| crystal | symmetry | functional | electrons per atom (filled shells, Zn 3d) | band centre from the Fermi level (filled shells, Zn 3d) [eV] |
|---|---|---|---|---|
| Zn2Au4AgCu | R-3m, no. 166 | DFT (r2SCAN) | 10 | -7.73 |